elementary step TiBr3* + * → TiBr2* + Br* on C54-TiSi2(111) with Si termination; RPBE//rev-vdW-DF2 (remark: the top lies below the separated reactants or products); activation barrier from the adsorbed reactant: -0.09 eV
the reaction C2H6* → C2H5* + H* on Si-terminated hexagonal MoSi2(10-11); r2SCAN+rVV10//rev-vdW-DF2 (remark: the same calculation in rev-vdW-DF2 missed its lab check); activation barrier from the adsorbed reactant: 1.41 eV; energy of the transition state relative to the gas-phase reactant: 1.16 eV
elementary step MoO(NH)Cl4* → MoO(HCl)NCl3* on β-Mo2N(001) with Mo/N termination; r2SCAN+rVV10//rev-vdW-DF2 (remark: the same calculation in rev-vdW-DF2 missed its lab check; the barrier may be too low, as DFT didn't follow the whole path); activation barrier from the adsorbed reactant: 1.51 eV
the reaction Al(acac)(CH3)2* → Al(CH3)2* + acac* on Al/Sc-terminated Al3Sc(111), acac: acetylacetonate; RPBE//rev-vdW-DF2 (remark: an earlier saddle may be higher; the reactant is unbound in this method, so this means little); activation barrier from the adsorbed reactant: 0.36 eV
Ru–ligand bond scission in Ru(CH3CH(CH2)CH3)Cl(CO)3* giving RuCl(CO)3* + CH3CH(CH2)CH3* over Al-terminated RuAl(100); RPBE//rev-vdW-DF2; activation barrier from the adsorbed reactant: 0.56 eV
elementary step Ni(PF3)4* → Ni(PF3)3* + PF3* on NiAl(110) with mixed Al/Ni termination; rev-vdW-DF2 (remark: this method missed its lab check); activation barrier from the adsorbed reactant: 1.29 eV; energy of the transition state relative to the gas-phase reactant: 0.84 eV
reaction Ru(hfac)(CO)2* → Ru(hfac)(CO)* + CO* on Ru(0001), hfac: hexafluoroacetylacetonate; rev-vdW-DF2 (remark: this method missed its lab check); activation barrier from the adsorbed reactant: 0.52 eV
reaction SiI2* → SiI* + I* on Si-terminated ZrSi2(021) (axes c < a < b); RPBE//rev-vdW-DF2; activation barrier from the adsorbed reactant: 0.15 eV; energy of the transition state relative to the gas-phase reactant: -1.45 eV
dissociation of adsorbed CF3C(O)O into adsorbed CF3CO and O on Ir(111); r2SCAN+rVV10//rev-vdW-DF2 (remark: the same calculation in rev-vdW-DF2 missed its lab check); activation barrier from the adsorbed reactant: 1.29 eV
dissociation of adsorbed CHCHC into CHCC* and H* on Al-terminated Al3Ti(110); r2SCAN+rVV10//rev-vdW-DF2 (remark: the same calculation in rev-vdW-DF2 missed its lab check; the surface itself rearranges; the saddle is mainly another motion than the bond's breaking); activation barrier from the adsorbed reactant: 1.38 eV
reaction MoH2Cp2* → MoH2(cyclo[CCHCHCHCH])(Cp)* + H* on Mo(110) precovered with 11.4 H per nm², lateral cell area: 1.75 nm²; rev-vdW-DF2 (remark: this method missed its lab check on clean surfaces' barriers; an adsorbed state may be short-lived; the barrier may be far too high, as the path may not begin at the reactant's lowest pose); activation barrier from the adsorbed reactant: 1.00 eV
the reaction Rh(acac)(CO)2* → Rh(CO)2* + acac* on Rh(111) precovered with 5.7 NH per nm², 1.57 nm² cell, acac: acetylacetonate; rev-vdW-DF2 (remark: this method missed its lab check on clean surfaces' barriers; DFT didn't follow the whole path); activation barrier from the adsorbed reactant: 1.75 eV; energy of the transition state relative to the gas-phase reactant: -0.67 eV; energy of the transition state less that on the clean surface, both relative to the gas: 1.64 eV